DFT results

HfSnC₂ (P4̄m2, no. 115) by HSE (remark: doubtful: it includes the strain energy of another functional's geometry) -> mixing energy relative to HfC and SnC in the F4̄3m structure 74.47 meV/atom